According to r²SCAN-D4//ωB97X-D3(BJ), the gas-phase dissociative ionization e⁻ + FeCp(CO)2 → Fe(CO)2⁺ + Cp + 2 e⁻ (remark: not checked against measurements) has a thermochemical reaction threshold ΔE(0 K) of 11.10 eV. According to ωB97M-V//ωB97X-D3(BJ), the gas-phase ion-pair formation e⁻ + TaMeCl → TaCl⁺ + CH3⁻ + e⁻ (remark: not checked against measurements; a ground state's spin is unsure) has a thermochemical reaction threshold ΔE(0 K) of 10.43 eV. According to B2GP-PLYP-D3(BJ)//ωB97X-D3(BJ), the reaction TiCl(OH)(g) + e⁻ → Ti(OH)⁻(g) + Cl(g) (remark: not checked against measurements) has a thermochemical reaction threshold ΔE(0 K) of 4.52 eV. According to ωB97M-V//ωB97X-D3(BJ), the gas-phase EI fragmentation pathway Fe(C2H4)(CO)3 + e⁻ → [Fe(C2H4)(CO)2]⁺ + CO + 2e⁻ (remark: not checked against measurements; far from the other functionals; a ground state's spin is unsure) has a thermochemical reaction threshold ΔE(0 K) of 7.39 eV. At the PBE0-D3(BJ)//ωB97X-D3(BJ) level, the gas-phase dissociative ionization e⁻ + CoHF → CoH⁺ + F + 2 e⁻ (remark: not checked against measurements) shows a thermochemical reaction threshold ΔE(0 K) of 12.89 eV. According to B2GP-PLYP-D3(BJ)//ωB97X-D3(BJ), the gas-phase dissociative electron attachment e⁻ + ZnH(OEt) → Zn(OEt) + H⁻ (remark: not checked against measurements) has a thermochemical reaction threshold ΔE(0 K) of 2.85 eV. According to PBE0-D3(BJ)//ωB97X-D3(BJ), the reaction SiClI3(g) + e⁻ → SiClI2⁻(g) + I(g) (remark: not checked against measurements) has a thermochemical reaction threshold ΔE(0 K) of -0.18 eV. At the CCSD(T)//ωB97X-D3(BJ) level, the gas-phase dissociative electron attachment e⁻ + SiH3Me → SiH2Me⁻ + H (remark: not checked against measurements) shows a thermochemical reaction threshold ΔE(0 K) of 2.81 eV. At the ωB97M-V//ωB97X-D3(BJ) level, the gas-phase dissociative ionization e⁻ + InMe2(NiPr2) → InMe(NiPr2) + CH3⁺ + 2 e⁻ (remark: not checked against measurements) shows a thermochemical reaction threshold ΔE(0 K) of 12.50 eV. According to PBE0-D3(BJ)//ωB97X-D3(BJ), the gas-phase dissociative electron attachment e⁻ + MoO2Cl2(py) → MoOCl2(py) + O⁻ (py: pyridine) (remark: not checked against measurements; a ground state's spin is unsure) has a thermochemical reaction threshold ΔE(0 K) of 3.94 eV. According to CCSD(T)//ωB97X-D3(BJ), the gas-phase dissociative electron attachment e⁻ + AlMe(OH)2 → AlMe(OH)⁻ + OH (remark: not checked against measurements) has a thermochemical reaction threshold ΔE(0 K) of 4.46 eV. At the B2GP-PLYP-D3(BJ)//ωB97X-D3(BJ) level, the reaction Nb(O)H3(g) + e⁻ → Nb(O)H2⁻(g) + H(g) (remark: not checked against measurements) shows a thermochemical reaction threshold ΔE(0 K) of 1.50 eV. At the B2GP-PLYP-D3(BJ)//ωB97X-D3(BJ) level, the gas-phase dissociative electron attachment e⁻ + W(CF3)Cl5 → W(CF3)Cl4 + Cl⁻ (remark: not checked against measurements) shows a thermochemical reaction threshold ΔE(0 K) of -1.14 eV. At the r²SCAN-D4//ωB97X-D3(BJ) level, the gas-phase dissociative ionization e⁻ + Ga(EtCp)Me2 → GaMe2⁺ + EtCp + 2 e⁻ (remark: not checked against measurements) shows a thermochemical reaction threshold ΔE(0 K) of 8.77 eV. According to CCSD(T)//ωB97X-D3(BJ), the reaction GaBr2(g) + e⁻ → GaBr⁻(g) + Br(g) (remark: not checked against measurements) has a thermochemical reaction threshold ΔE(0 K) of 1.16 eV. According to PBE0-D3(BJ)//ωB97X-D3(BJ), electron-impact cracking of GeF2Br2 gas to GeF2Br⁺ + Br + 2e⁻ (remark: not checked against measurements) has a thermochemical reaction threshold ΔE(0 K) of 12.46 eV. According to CCSD(T)//ωB97X-D3(BJ), the gas-phase dissociative electron attachment e⁻ + Si(OH)(OMe)2 → Si(OMe)2 + OH⁻ (remark: not checked against measurements) has a thermochemical reaction threshold ΔE(0 K) of 1.58 eV. According to r²SCAN-D4//ωB97X-D3(BJ), the reaction CoOBr2(g) + e⁻ → CoOBr⁻(g) + Br(g) (remark: not checked against measurements) has a thermochemical reaction threshold ΔE(0 K) of -0.66 eV. At the ωB97M-V//ωB97X-D3(BJ) level, the gas-phase ion-pair formation e⁻ + SiMe3(NEtMe) → SiMe3⁻ + NEtMe⁺ (rearranged) + e⁻ (remark: not checked against measurements) shows a thermochemical reaction threshold ΔE(0 K) of 8.37 eV. According to CCSD(T)//ωB97X-D3(BJ), the dissociation of an isolated HfH2Cl molecule into HfHCl and H⁻ upon capture of a free electron (remark: not checked against measurements) has a thermochemical reaction threshold ΔE(0 K) of 2.37 eV. According to PBE0-D3(BJ)//ωB97X-D3(BJ), the gas-phase dissociative electron attachment e⁻ + InMe2(tBu) → InMe2⁻ + tBu (remark: not checked against measurements) has a thermochemical reaction threshold ΔE(0 K) of 0.86 eV. At the B2GP-PLYP-D3(BJ)//ωB97X-D3(BJ) level, the gas-phase dissociative ionization e⁻ + Se(OH)(OiPr) → Se(OH)⁺ + OiPr + 2 e⁻ (remark: not checked against measurements) shows a thermochemical reaction threshold ΔE(0 K) of 11.60 eV. According to r²SCAN-D4//ωB97X-D3(BJ), the gas-phase ionizing electron–In(OAc)2 collision yielding In(OAc) + OAc⁺ + 2e (fragment ion rearranged) (remark: not checked against measurements) has a thermochemical reaction threshold ΔE(0 K) of 10.05 eV. At the ωB97M-V//ωB97X-D3(BJ) level, dissociative electron ionisation of isolated ZnH(SiH3) (products: ZnH, SiH3⁺, 2 e⁻) (remark: not checked against measurements) shows a thermochemical reaction threshold ΔE(0 K) of 10.96 eV.